Simulation summary

Formula  System  Functional  Remark  Rh–Cl distance in the transition state, breaking bond [Å]  net charge on the adsorbate at the saddle point (Bader partitioning) [e]  ΔE_ZPE‡ for the forward reaction [eV]
RhCl₃* dissociation to RhCl₂* + Cl* on CH₃/Rh(111) with 7.0 CH₃ species/nm²  1.01 nm² cell  rev-vdW-DF2  the saddle has no imaginary mode on a rigid slab  3.04  -0.77  0.00